Relaxed structures from a DFT study of interstitial H at the Zn core of the 30° Shockley partial in ZnTe (F-43m)

They can include metastable forms and reference structures, such as a clean host or a free molecule. Learned potentials proposed many of the starting structures, and made any amorphous part.

The defect in the dipole's cell (HTe288Zn288, charge +1), relaxed in r2SCAN:
577
Lattice="23.1802 -21.2111 1.0321 21.8721 21.2111 -1.1864 0 0 17.2967" pbc="T T T"
Te 11.876 10.104 -0.559
Zn 14.381 10.982 -0.45
Zn 29.394 11.082 -0.531
Te 29.393 13.699 -0.495
Te 16.925 6.588 -0.388
Zn 19.413 7.481 -0.351
Zn 26.93 7.542 -0.41
Te 19.407 10.131 -0.382
Te 26.91 10.169 -0.434
Zn 21.901 11.029 -0.378
Te 14.412 13.654 -0.442
Te 21.919 13.672 -0.355
Zn 16.925 14.531 -0.367
Zn 24.419 14.572 -0.387
Te 24.451 6.639 -0.349
Te 24.458 17.211 -0.315
Zn 19.504 18.092 -0.269
Zn 24.472 4.01 -0.243
Zn 29.84 0.543 -0.06
Zn 14.73 0.344 0.003
Zn 22.207 0.476 -0.046
Te 24.945 -3.99 0.136
Zn 19.9 -3.098 0.117
Te 17.432 -3.982 0.172
Zn 27.478 -3.322 0.224
Te 30.062 -7.511 0.299
Te 32.592 -3.927 0.291
Te 27.448 -0.601 0.304
Te 15.012 -7.512 0.351
Zn 32.572 -6.632 0.385
Zn 12.474 -3.078 0.353
Zn 10.019 -6.623 0.586
Te 10.002 -4.021 0.639
Te 40.163 -4.02 0.74
Zn 35.137 -3.147 0.651
Zn 5.09 -3.088 0.807
Te 35.38 -0.455 0.938
Te 42.817 -0.461 0.898
Te 5.176 -0.442 0.928
Zn 2.732 0.456 1.027
Zn 40.362 0.454 0.953
Te 40.55 3.097 1.173
Zn 5.517 3.965 1.279
Zn 35.697 4.11 1.324
Te 35.679 6.716 1.399
Zn 8.107 7.449 1.489
Zn 33.217 0.749 1.557
Te 10.687 2.969 1.567
Te 33.18 3.302 1.591
Zn 30.66 7.598 1.606
Te 30.653 10.21 1.615
Zn 13.167 3.895 1.721
Te 13.15 6.568 1.677
Te 28.196 6.654 1.744
Te 15.646 10.118 1.723
Zn 25.653 11.052 1.736
Zn 28.155 14.589 1.683
Zn 28.236 4.033 1.831
Te 20.695 6.616 1.821
Zn 15.646 7.454 1.76
Zn 23.175 7.515 1.813
Te 23.162 10.153 1.781
Zn 18.146 11.003 1.776
Te 18.171 13.659 1.795
Te 25.66 13.685 1.763
Zn 20.676 14.552 1.812
Te 18.278 3.073 1.881
Te 25.783 3.106 1.902
Zn 20.745 3.974 1.915
Te 20.726 17.201 1.884
Zn 23.236 18.107 1.861
Zn 11.168 0.298 1.98
Te 23.486 -0.464 2.113
Zn 18.491 0.434 2.103
Te 16.051 -0.472 2.17
Te 31.024 -0.442 2.163
Zn 25.886 0.506 2.24
Te 26.152 -18.106 2.282
Zn 21.189 -17.212 2.307
Te 21.178 -3.982 2.285
Zn 16.168 -3.106 2.34
Zn 23.657 -3.118 2.288
Te 21.251 -14.567 2.387
Te 28.754 -14.584 2.408
Zn 23.761 -13.689 2.374
Te 23.776 -11.035 2.4
Zn 26.283 -10.176 2.424
Zn 18.787 -10.139 2.432
Te 18.754 -7.502 2.413
Te 26.274 -7.512 2.393
Zn 21.241 -6.629 2.371
Te 28.777 -4.03 2.414
Zn 31.278 -3.139 2.413
Zn 16.314 -13.641 2.472
Te 31.303 -11.082 2.515
Te 16.292 -11.017 2.509
Zn 28.793 -6.707 2.468
Zn 13.759 -6.643 2.528
Te 13.719 -4.028 2.482
Zn 33.809 -10.21 2.618
Te 33.825 -7.52 2.57
Zn 11.284 -10.136 2.674
Te 11.27 -7.523 2.719
Zn 36.345 -6.68 2.747
Te 36.396 -4.004 2.817
Zn 8.807 -3.1 2.845
Te 6.304 -3.996 2.944
Zn 38.935 -3.131 2.907
Te 8.859 -0.477 3.081
Te 39.096 -0.467 3.1
Zn 6.437 0.477 3.084
Zn 36.676 0.51 3.129
Zn 44.07 0.453 3.074
Te 1.473 -0.45 3.174
Zn 39.358 4.019 3.349
Te 6.776 3.105 3.445
Te 36.847 3.13 3.459
Zn 9.365 3.91 3.642
Zn 34.433 7.591 3.584
Te 9.352 6.582 3.676
Zn 31.893 4.143 3.778
Te 31.927 6.742 3.752
Zn 11.87 7.429 3.821
Te 11.88 10.115 3.769
Zn 29.393 11.081 3.792
Te 29.392 13.7 3.83
Te 14.505 3.047 3.939
Te 16.929 6.596 3.939
Zn 26.927 7.539 3.911
Te 19.408 10.135 3.942
Te 26.91 10.167 3.889
Zn 14.385 10.988 3.877
Zn 21.902 11.029 3.946
Te 14.414 13.658 3.884
Zn 24.419 14.573 3.936
Te 29.494 3.13 3.992
Zn 16.984 3.943 4.025
Te 24.452 6.631 3.971
Zn 19.417 7.486 3.977
Te 21.919 13.673 3.967
Zn 16.927 14.533 3.958
Te 24.458 17.212 4.006
Te 22.045 3.084 4.08
Zn 24.502 3.999 4.063
Zn 19.504 18.093 4.057
Te 12.354 -0.5 4.309
Te 19.772 -0.457 4.276
Te 27.259 -0.459 4.313
Zn 14.784 0.422 4.321
Zn 22.22 0.447 4.268
Zn 29.69 0.52 4.281
Zn 19.904 -3.099 4.441
Te 22.403 -18.11 4.46
Zn 24.926 -17.22 4.452
Te 24.997 -14.567 4.533
Te 22.505 -7.504 4.536
Zn 25 -6.645 4.544
Te 17.439 -3.99 4.501
Te 24.942 -3.984 4.46
Zn 27.429 -3.127 4.513
Te 17.522 -14.558 4.62
Zn 20.026 -13.673 4.558
Zn 27.519 -13.709 4.573
Te 20.028 -11.03 4.589
Te 27.54 -11.044 4.593
Zn 22.526 -10.156 4.562
Te 30.071 -7.532 4.643
Zn 17.495 -6.624 4.579
Te 32.593 -3.93 4.624
Zn 12.456 -3.106 4.634
Zn 30.062 -10.214 4.678
Zn 15.042 -10.142 4.685
Te 15.016 -7.521 4.68
Zn 32.573 -6.633 4.712
Te 12.541 -11.006 4.818
Zn 10.023 -6.64 4.905
Te 10.004 -4.031 4.978
Zn 35.134 -3.144 4.978
Te 40.163 -4.019 5.066
Zn 5.091 -3.09 5.125
Te 42.816 -0.461 5.225
Te 5.183 -0.444 5.236
Te 35.364 -0.452 5.262
Zn 2.738 0.458 5.343
Zn 40.361 0.454 5.28
Zn 10.04 0.296 5.404
Te 40.549 3.097 5.497
Zn 5.532 3.96 5.619
Zn 35.697 4.107 5.649
Te 35.68 6.713 5.723
Te 10.584 2.959 5.81
Zn 33.181 0.738 5.865
Te 33.184 3.294 5.917
Zn 8.117 7.429 5.85
Zn 30.657 7.601 5.93
Te 30.653 10.214 5.939
Te 13.124 6.516 6.002
Te 15.638 10.101 6.047
Zn 28.146 14.583 6.009
Zn 13.129 3.812 6.054
Zn 28.224 4.036 6.145
Te 20.699 6.613 6.142
Te 28.195 6.66 6.067
Zn 15.62 7.43 6.085
Zn 23.178 7.511 6.13
Te 23.161 10.149 6.103
Zn 18.138 10.995 6.1
Zn 25.65 11.047 6.058
Te 18.169 13.653 6.119
Te 25.654 13.679 6.086
Zn 20.674 14.552 6.134
Te 18.289 3.073 6.207
Te 25.782 3.096 6.225
Zn 20.759 3.969 6.228
Te 20.729 17.2 6.208
Zn 23.241 18.107 6.185
Te 23.505 -0.452 6.437
Zn 18.496 0.432 6.417
Zn 25.954 0.465 6.437
Te 16.054 -0.465 6.485
Te 30.983 -0.441 6.457
Te 26.162 -18.106 6.606
Zn 21.187 -17.211 6.631
Te 21.177 -3.979 6.611
Zn 16.155 -3.104 6.649
Zn 23.653 -3.099 6.602
Te 21.251 -14.566 6.711
Te 28.759 -14.588 6.74
Zn 23.76 -13.686 6.697
Te 23.777 -11.032 6.723
Zn 26.282 -10.168 6.746
Te 18.755 -7.502 6.74
Te 26.273 -7.505 6.715
Zn 21.241 -6.625 6.694
Te 28.742 -3.978 6.688
Zn 31.25 -3.126 6.729
Zn 16.314 -13.643 6.798
Te 16.293 -11.019 6.835
Zn 18.787 -10.139 6.758
Zn 28.778 -6.655 6.773
Zn 13.756 -6.625 6.843
Te 13.703 -4.011 6.798
Te 31.307 -11.095 6.857
Zn 33.808 -10.206 6.946
Te 33.826 -7.518 6.898
Zn 11.284 -10.13 6.998
Te 11.27 -7.516 7.048
Zn 36.345 -6.678 7.073
Te 36.395 -4.002 7.143
Zn 8.767 -3.063 7.149
Zn 38.933 -3.13 7.232
Te 6.287 -4.008 7.268
Te 39.089 -0.466 7.424
Zn 6.475 0.388 7.405
Zn 36.667 0.509 7.449
Zn 44.078 0.452 7.397
Te 8.869 -0.511 7.543
Te 1.484 -0.45 7.495
Zn 39.359 4.018 7.675
Te 6.761 3.051 7.782
Te 36.849 3.129 7.784
Zn 34.434 7.591 7.906
Zn 9.351 3.776 7.987
Te 9.362 6.498 8.019
Zn 31.89 4.143 8.096
Te 31.927 6.742 8.074
Zn 11.859 7.416 8.139
Te 11.877 10.103 8.09
Zn 29.393 11.082 8.116
Zn 26.925 7.544 8.231
Te 26.909 10.171 8.213
Zn 14.382 10.982 8.198
Te 14.413 13.654 8.207
Te 29.393 13.7 8.153
Te 14.489 3.009 8.265
Te 29.492 3.13 8.308
Zn 16.957 3.931 8.334
Te 16.924 6.588 8.258
Te 24.451 6.633 8.292
Zn 19.412 7.481 8.292
Te 19.407 10.132 8.264
Zn 21.899 11.033 8.263
Te 21.918 13.676 8.29
Zn 16.926 14.532 8.281
Zn 24.419 14.572 8.26
Te 24.458 17.212 8.333
Te 22.046 3.087 8.403
Zn 24.504 3.999 8.368
Zn 19.504 18.092 8.38
Te 12.334 -0.551 8.502
Te 19.767 -0.452 8.599
Te 27.254 -0.457 8.59
Zn 14.728 0.344 8.647
Zn 22.22 0.448 8.573
Zn 29.681 0.517 8.583
Te 22.404 -18.11 8.782
Zn 24.926 -17.219 8.771
Te 17.428 -3.982 8.82
Te 24.943 -3.979 8.776
Zn 19.895 -3.095 8.759
Zn 27.431 -3.116 8.818
Te 17.524 -14.559 8.945
Te 24.995 -14.566 8.855
Zn 20.027 -13.673 8.883
Zn 27.514 -13.701 8.893
Te 20.029 -11.03 8.913
Te 27.538 -11.036 8.914
Zn 22.528 -10.155 8.886
Te 22.506 -7.504 8.859
Zn 17.491 -6.618 8.902
Zn 24.999 -6.639 8.865
Te 32.584 -3.92 8.94
Zn 30.053 -10.183 8.992
Zn 15.041 -10.135 9.007
Te 15.011 -7.512 8.999
Te 30.06 -7.502 8.951
Zn 32.568 -6.622 9.034
Zn 12.474 -3.078 9.001
Te 12.542 -11.006 9.14
Zn 10.019 -6.623 9.234
Te 10.002 -4.021 9.288
Zn 35.126 -3.142 9.301
Te 40.163 -4.019 9.389
Zn 5.091 -3.087 9.455
Te 42.816 -0.461 9.546
Te 35.361 -0.451 9.587
Te 5.177 -0.442 9.576
Zn 40.361 0.454 9.601
Zn 2.733 0.457 9.675
Te 40.551 3.097 9.822
Zn 5.517 3.966 9.927
Zn 35.698 4.108 9.972
Te 35.679 6.715 10.047
Zn 8.107 7.451 10.137
Zn 33.178 0.74 10.19
Te 10.688 2.968 10.216
Te 33.184 3.296 10.237
Te 13.151 6.568 10.325
Zn 30.66 7.601 10.251
Te 30.654 10.213 10.263
Zn 28.156 14.591 10.33
Zn 13.167 3.895 10.369
Zn 28.222 4.043 10.448
Te 28.195 6.665 10.388
Zn 15.646 7.454 10.407
Zn 23.168 7.53 10.435
Te 15.648 10.118 10.371
Te 23.16 10.164 10.423
Zn 18.147 11.004 10.422
Zn 25.653 11.055 10.382
Te 18.172 13.659 10.443
Te 25.661 13.688 10.411
Te 18.278 3.076 10.524
Te 25.779 3.105 10.541
Zn 20.748 3.973 10.538
Te 20.694 6.617 10.464
Zn 20.677 14.552 10.459
Te 20.727 17.201 10.532
Zn 23.237 18.107 10.509
Zn 11.169 0.298 10.629
Zn 18.483 0.436 10.736
Zn 25.952 0.469 10.682
Te 16.045 -0.472 10.816
Te 23.503 -0.449 10.753
Te 30.977 -0.44 10.773
Te 26.153 -18.106 10.93
Te 21.175 -3.979 10.93
Zn 23.648 -3.098 10.908
Zn 21.189 -17.211 10.955
Te 21.252 -14.566 11.036
Zn 23.762 -13.686 11.022
Te 23.777 -11.032 11.048
Te 26.274 -7.506 11.036
Zn 21.24 -6.626 11.014
Te 28.739 -3.972 11.008
Zn 16.168 -3.106 10.987
Te 28.754 -14.583 11.056
Zn 16.314 -13.641 11.12
Zn 26.284 -10.169 11.07
Zn 18.787 -10.138 11.08
Te 18.754 -7.501 11.06
Zn 28.778 -6.653 11.096
Te 13.719 -4.028 11.131
Zn 31.25 -3.125 11.052
Te 31.303 -11.079 11.163
Te 16.292 -11.016 11.157
Te 33.825 -7.518 11.216
Zn 13.759 -6.642 11.176
Zn 33.809 -10.207 11.266
Zn 11.285 -10.134 11.321
Te 11.27 -7.521 11.367
Zn 36.345 -6.679 11.395
Te 36.394 -4.002 11.463
Zn 8.808 -3.099 11.493
Te 6.305 -3.995 11.592
Zn 38.933 -3.13 11.555
Te 8.859 -0.476 11.73
Te 39.091 -0.466 11.747
Zn 6.437 0.478 11.732
Zn 44.071 0.453 11.722
Te 1.474 -0.45 11.822
Zn 36.668 0.509 11.77
Zn 39.358 4.019 11.998
Te 6.776 3.105 12.093
Te 36.848 3.129 12.108
Zn 34.435 7.593 12.23
Zn 9.365 3.911 12.29
Te 9.353 6.582 12.323
Zn 31.903 4.148 12.416
Te 31.928 6.745 12.398
Te 11.881 10.115 12.416
Zn 29.396 11.086 12.439
Zn 11.871 7.429 12.469
Te 26.912 10.176 12.537
Zn 14.386 10.987 12.525
Te 14.415 13.658 12.531
Te 29.393 13.703 12.478
Te 14.505 3.048 12.587
Te 29.497 3.141 12.617
Zn 24.476 4.058 12.644
Te 16.929 6.597 12.587
Te 24.443 6.674 12.603
Zn 19.418 7.487 12.619
Zn 26.932 7.549 12.552
Te 19.409 10.136 12.59
Zn 21.903 11.03 12.593
Te 21.92 13.674 12.616
Zn 16.928 14.533 12.606
Zn 24.42 14.573 12.584
Te 22.04 3.094 12.72
Zn 16.983 3.944 12.668
Te 24.458 17.213 12.655
Zn 19.505 18.092 12.705
Te 19.755 -0.457 12.915
Te 27.266 -0.468 12.868
Zn 22.189 0.454 12.866
Zn 29.696 0.54 12.893
Te 12.354 -0.499 12.958
Zn 14.784 0.423 12.969
Te 22.403 -18.11 13.108
Zn 24.926 -17.219 13.1
Te 24.935 -3.989 13.088
Zn 19.906 -3.1 13.084
Zn 27.419 -3.148 13.142
Te 24.998 -14.566 13.18
Zn 20.026 -13.673 13.206
Zn 27.52 -13.707 13.22
Te 20.027 -11.03 13.237
Te 27.54 -11.041 13.239
Zn 22.526 -10.156 13.209
Te 22.502 -7.505 13.182
Zn 24.998 -6.653 13.186
Zn 17.496 -6.624 13.226
Te 17.441 -3.99 13.15
Te 17.522 -14.558 13.268
Zn 30.059 -10.201 13.318
Zn 15.044 -10.141 13.333
Te 15.017 -7.52 13.328
Te 30.064 -7.516 13.269
Te 32.587 -3.926 13.259
Zn 12.457 -3.105 13.283
Zn 32.57 -6.63 13.355
Te 12.542 -11.005 13.465
Zn 10.024 -6.638 13.553
Te 10.005 -4.029 13.627
Zn 35.13 -3.146 13.623
Te 40.164 -4.019 13.713
Zn 5.092 -3.089 13.773
Te 35.366 -0.453 13.911
Te 42.816 -0.461 13.872
Te 5.184 -0.444 13.884
Zn 40.362 0.454 13.925
Zn 2.738 0.458 13.991
Zn 10.04 0.297 14.053
Te 40.549 3.097 14.145
Zn 5.533 3.961 14.267
Zn 35.698 4.107 14.297
Te 35.679 6.713 14.371
Zn 25.649 0.693 14.51
Zn 33.185 0.738 14.504
Te 10.585 2.96 14.458
Zn 8.117 7.432 14.496
Te 33.181 3.293 14.564
Zn 30.665 7.607 14.576
Te 30.655 10.217 14.587
Zn 13.129 3.812 14.703
Te 13.125 6.516 14.65
Te 28.198 6.669 14.715
Zn 15.621 7.43 14.733
Te 15.638 10.101 14.696
Zn 18.139 10.994 14.749
Zn 25.651 11.049 14.708
Te 25.654 13.68 14.736
Zn 28.147 14.584 14.658
Te 25.763 3.224 14.845
Zn 28.265 4.049 14.764
Te 20.697 6.618 14.791
Zn 23.175 7.517 14.781
Te 23.161 10.154 14.754
Te 18.17 13.653 14.768
Zn 20.675 14.55 14.785
Zn 23.241 18.107 14.834
Te 18.286 3.075 14.855
Zn 20.75 3.978 14.864
Te 20.729 17.199 14.857
Te 16.055 -0.465 15.135
Te 23.446 -0.468 15.081
Te 30.981 -0.455 15.076
Zn 18.495 0.435 15.066
Zn 23.673 -3.136 15.234
Te 26.162 -18.106 15.254
Zn 21.187 -17.211 15.279
Zn 23.76 -13.687 15.345
Zn 21.243 -6.627 15.342
Te 21.184 -3.976 15.262
Te 28.748 -3.988 15.322
Zn 16.157 -3.103 15.298
Te 21.251 -14.566 15.359
Te 28.759 -14.587 15.387
Zn 16.314 -13.642 15.446
Te 23.776 -11.033 15.371
Zn 26.283 -10.174 15.393
Zn 18.788 -10.138 15.406
Te 18.756 -7.5 15.388
Te 26.273 -7.509 15.36
Zn 28.781 -6.674 15.412
Te 13.705 -4.01 15.447
Zn 31.265 -3.146 15.38
Te 31.306 -11.091 15.497
Te 16.294 -11.018 15.484
Te 33.825 -7.517 15.541
Zn 13.757 -6.624 15.491
Zn 33.807 -10.206 15.592
Zn 11.286 -10.128 15.646
Te 11.271 -7.515 15.696
Zn 36.345 -6.679 15.72
Te 36.396 -4.003 15.787
Zn 8.767 -3.062 15.798
Te 6.287 -4.007 15.917
Zn 38.935 -3.13 15.879
Zn 44.078 0.452 16.045
Te 39.094 -0.466 16.071
Te 1.484 -0.45 16.143
Zn 6.476 0.388 16.054
Zn 36.673 0.512 16.094
Te 8.87 -0.51 16.192
H 26.645 -0.284 16.152
Zn 39.359 4.018 16.323
Te 6.761 3.052 16.43
Te 36.848 3.13 16.432
Zn 9.351 3.778 16.635
Zn 34.434 7.589 16.555
Zn 31.889 4.141 16.741
Te 9.361 6.5 16.665
Te 31.925 6.74 16.723
Zn 11.859 7.416 16.786
Te 14.49 3.009 16.915
Te 29.482 3.125 16.956
Zn 16.958 3.931 16.987
Te 22.029 3.098 17.054
Te 12.337 -0.551 17.151
Te 19.767 -0.453 17.249
Te 22.403 -18.111 17.43
Zn 24.926 -17.221 17.419
Te 24.995 -14.567 17.503
Zn 20.027 -13.674 17.531
Zn 27.514 -13.703 17.542
Zn 22.527 -10.159 17.534
Te 22.504 -7.507 17.509
Zn 24.999 -6.659 17.515
Te 17.523 -14.559 17.593
Te 20.028 -11.031 17.562
Te 27.538 -11.038 17.562
Zn 30.055 -10.191 17.638
Zn 17.492 -6.618 17.551
Zn 15.041 -10.136 17.655
Te 12.541 -11.007 17.788
